Computed values

crystal & space group & system & theory & result \\
\hline
magnesium copper arsenide MgCuAs & Pnma, No. 62 & (013) facet & GGA-PBEsol & surface energy 0.81 J/m2 \\
yttrium gallium sulfide Y₃GaS₆ & Cmc2₁, No. 36 & - & r²SCAN & electronic permittivity by r2SCAN 5.94 \\